DFT results

* m-ZrO2, point defect Os_{Zr}, charge +3, spin 1/2, about C1 symmetry, nucleus: O with 1 Os at 1.96 Å and 2 Zr at 2.16 to 2.17 Å, 1.96 Å from the atom with the most spin: DD-PBE0 on HSE06 geometries isotropic ¹⁷O HFCC -1.31 MHz, ¹⁷O anisotropic HFCC A_aniso (A∥ = A_iso + 2A_aniso) -5.60 MHz, ¹⁷O quadrupole coupling constant -6.85 MHz, Voronoi atomic spin population ρ 0.021 electrons
* (100) germanium with a 2×1 dimer reconstruction and every dimer atom singly Br-terminated, etch step (*Ge)2GeBr2 → the surface without it + GeBr2(g) (GeBr2 leaving; once the site has reacted with 1 Br2), 1.28 nm² supercell: transition-state theory on RPBE//r2SCAN+rVV10 (remark: r2SCAN+rVV10 missed its lab check on barriers; a lower path may exist; includes the strain of a crowded layer; one ligand starts as a bridge to another atom; other bonds change too) log10 of the barrier-crossing rate constant in s⁻¹ at 25 °C 5.7, log10 of the barrier-crossing rate constant in s⁻¹ at 250 °C 8.8, log10 of the barrier-crossing rate constant in s⁻¹ at 600 °C 10.4
* O2 adsorbed on Rh(211) precovered with 5.6 Cl per nm², 1.07 nm² cell: r2SCAN+rVV10//rev-vdW-DF2 (remark: the same calculation in rev-vdW-DF2 missed its lab check on clean surfaces; an adsorbed state may be short-lived; the slab's lower magnetic state isn't used) adsorption energy ΔE_ads (exothermic negative) -1.11 eV
* rutile SnO2 in P42/mnm, point defect Ni_{Sn}, charge -2, spin 1, about D2h symmetry, nucleus: O with 2 Sn at 2.01 Å and 1 Ni at 2.08 Å, 2.08 Å from the atom with the most spin, mean of 2 alike: r2SCAN on HSE06 geometries (remark: in a test radical the isotropic part was over 25% off the all-electron value) isotropic ¹⁷O HFCC -31.4 MHz, ¹⁷O anisotropic HFCC A_aniso (A∥ = A_iso + 2A_aniso) -3.10 MHz
* a C vacancy with added 2 H near the interface of nitrided SiO2 on the polar faces of 4H-SiC, 3.8 Å into the 4H-SiC from interface 1, the Si face, (0001), of 4H-SiC against nitrided SiO2: HSE06 (remark: one site in one model; not checked against measurements) binding energy (positive if bound) relative to 2 separate atoms of interstitial H 4.9 Å into the 4H-SiC (Fermi level at the VBM of 4H-SiC) 1.48 eV, binding energy (positive if bound) relative to 2 separate atoms of interstitial H 4.9 Å into the 4H-SiC (Fermi level at mid-gap of 4H-SiC) 4.59 eV, binding energy (positive if bound) relative to 2 separate atoms of interstitial H 4.9 Å into the 4H-SiC (Fermi level at the CBM of 4H-SiC) 1.55 eV
* bare (10-10)-oriented GaN surface, ordered monolayer of the phosphonic acid C6H2F5O3P (R-PO(OH)2 → RPO3H* + H*, R = pentafluorophenyl, H* on a surface anion), molecules packed at 4.06 per nm², 2 to a cell: optB88-vdW on rev-vdW-DF2 geometries (remark: this kind of calculation missed its lab check; such changes were mostly too negative; protons moved, so the layer isn't quite the equation's product) work function change upon coating (vacuum level shift, no band bending) 1.73 eV
* F-covered AlN(0001) (3 F per 4 topmost Al), surface Al atom (bonded to 3 N; 2.1 Å below the adsorbate-free surface's top heavy atom) beside intact adsorbed GaMe3, surface coverage 1.00 nm⁻²: r2SCAN ΔSCF on r2SCAN+rVV10 geometries (remark: its lab check passed, but had no case like this; the slab has an unscreened polarization field; at best metastable, as a reacted form is lower; a bond of the surface opens) final-state relaxation term in BE(Al 2p3/2) − BE(substrate Al 2p3/2) 0.20 eV
* isolated Ga atom on H–Si(111) with one H bonded to every outermost Si atom: HSE06//r2SCAN+rVV10 (remark: the same calculation in r2SCAN+rVV10 missed its lab check on barriers; the program warned about an electronic state) lowest hopping diffusion barrier 0.072 eV
* the reaction Ir(acac)(CO)2* → Ir(acac)(CO)* + CO* on Ir(211) precovered with 2.2 Si per nm², 1.82 nm² cell, acac: acetylacetonate: harmonic transition-state theory on RPBE//rev-vdW-DF2 (remark: may be too fast, as any rise to the separated fragments isn't counted) log10(k_1/s⁻¹), forward step, T = 200 °C 13.0, log10(k_1/s⁻¹), forward step, T = 300 °C 13.1, log10(k_1/s⁻¹), forward step, T = 400 °C 13.1, log10 of the reactive sticking probability at 300 °C 0.0
* silicon-rich a-SiN:H ([H] = 13 at.%, cell composition Si52N56H16), one H2 molecule, site of lowest insertion energy in one supercell, nearest atom of the unperturbed glass 2.18 Å from its center, tightest contact H–H 2.05 Å, thermal motion neglected: r2SCAN+rVV10 (remark: the glass is a bond-switching model) highest harmonic frequency of the guest (host atoms fixed) 4310 1/cm, 2nd highest harmonic vibrational wavenumber of the guest in the rigid glass 440 1/cm, 3rd highest harmonic vibrational wavenumber of the guest in the rigid glass 350 1/cm, harmonic wavenumber ν̃ of the 4th highest guest mode in a rigid glass matrix 340 1/cm, harmonic wavenumber ν̃ of the 5th highest guest mode in a rigid glass matrix 320 1/cm, harmonic wavenumber ν̃ of the 6th highest guest mode in a rigid glass matrix 180 1/cm
* α-cristobalite SiO2(101) surface with 4.9 single silanol groups per nm², band of the O-H stretch of weakly hydrogen-bonded OH bonded to Si (the higher in wavenumber of 2 such; 2 modes per cell) at the reacting site before the step Sn-O-H* + HfCl4 → Sn-O-HfCl3* + HCl (earlier: SnCl4 binds at O-H and loses Cl as HCl, then H2O replaces the grafted group's Cl with OH, releasing HCl (three times)), 1.6 nm² supercell: r2SCAN+rVV10 (remark: such values missed their lab check in r2SCAN+rVV10) harmonic wavenumber of the lowest mode in the band 3749 1/cm, ν̃_harm of the band's highest-wavenumber component 3779 1/cm, harmonic vibrational wavenumber for light polarised along the surface normal 3752 1/cm, harmonic vibrational frequency (E ∥ surface) 3764 1/cm
* Ag at the Σ3 (111)[1-10] symmetric tilt grain boundary in bcc W, substituting for W, 2.87 solute atoms per nm²: PBEsol + spin-orbit coupling + Landauer transport (remark: the same calculation in r2SCAN missed its lab check on pure metals' clean boundaries; the functionals differ widely on the added resistance; may not be converged) segregation-induced change in GB specific resistance 0.33 fΩ m², ASR (area-specific resistance) 1.77 fΩ m², R̄ 58.4 %, Landauer conductance per unit area 0.3292 ×10¹⁵ S/m²
* amorphous In-Ga-Zn oxide (In:Ga:Zn = 5:1:3), In atom (neighbours O at 2.05, 2.13, 2.15, 2.17 and 2.38 Å; nearest metal Zn at 2.79 Å; 3.98 Å from the defect) at interstitial H (charge +1; as a hydroxyl; nearest metals Zn at 2.4 Å, Zn at 2.5 Å, Zn at 2.5 Å, In at 2.6 Å and In at 2.7 Å): HSE06 on r2SCAN geometries (remark: such values missed their lab check, which had only other elements; a learned potential made the glass; the structure isn't a minimum in HSE06; includes a lasting rearrangement of the glass) quadrupole coupling constant C_Q of ¹¹⁵In -275 MHz, quadrupole asymmetry parameter η 0.72
* HfZrO4 (hafnium zirconium oxide) in Pc, nearest-neighbor C_{O}–Ta_{Hf} pair, polar orthorhombic phase, alternating Hf/Zr (001) layers, charge state 0, S = 1/2, O site coordinated by 2 Hf and 1 Zr (average distance 2.11 Å), approximately C1 symmetry: r2SCAN on HSE06 geometries (remark: this charge is never the stable one) net unpaired spin on all carbon atoms combined 0.67 electrons, net unpaired spin on all hafnium atoms combined 0.01 electrons, net unpaired spin on all oxygen atoms combined 0.25 electrons, net unpaired spin on all tantalum atoms combined 0.06 electrons, net unpaired spin on all zirconium atoms combined 0.01 electrons
* a-GaZnO (Ga:Zn = 5:1), O atom (bonded to 3 Ga; 1.63 Å from the defect) at an O vacancy with two H 2.7 and 4.2 Å away (charge +2; as one H on metal and a hydroxyl; the missing O was bonded to 3 Ga; the metals nearest to the vacant site are Ga at 2.0 Å, Ga at 2.1 Å, Ga at 2.4 Å, Ga at 2.8 Å and Ga at 3.4 Å): HSE06 on r2SCAN geometries (remark: such values missed their lab check; a learned potential made the glass) ¹⁷O quadrupole coupling constant (C_Q) 6.38 MHz
* (01-12) facet of InF3, ligand transfer F* + AlCl(CH3)2 → CH3* + AlFCl(CH3), which hands CH3 to a top In atom (originally bonded to 6 F; already with 1 CH3 in place of as many F), surface unit cell of 1.17 nm²: HSE06-D3(BJ)//r2SCAN+rVV10 (remark: r2SCAN+rVV10 missed its lab check on barriers; a higher saddle may lie on the way; a lower path may exist; the barrier may be largely the molecule's release from another site) intrinsic barrier from the adsorbed state 2.53 eV, transition-state energy relative to the separated reactants 0.15 eV